Crystal	Space group	Case	Method	Result
Al3YN4	Cm, monoclinic	chromium atom occupying an yttrium lattice site, chemically ordered alloy	HSE06	distance from the Cr atom to its nearest neighbour, N (charge -1) 2.05 Å; displacement of the Cr atom from the lattice site (charge -1) 0.09 Å
α-Si3N4	-	chromium atom occupying a silicon lattice site, 6c site, 4-fold coordinated by nitrogen, average site–N distance 1.74 Å	r2SCAN	distance from the Cr atom to its nearest neighbour, N (charge -2) 1.97 Å; displacement of the Cr atom from the lattice site (charge -2) 0.11 Å